Q: What does r2SCAN+rVV10 give for Cs2Se (dicesium selenide) (Fdd2)?
A: The convex hull distance ΔE_hull is 78 meV/atom, the cohesive energy is 2.66 eV atom⁻¹ and the calculated density is 4.14 g/cc.
In experiments on Cs2Se (phase not stated), the cohesive energy is 2.85 eV per atom (heats of formation) and the density is 4.39 g/cm³ (pycnometric).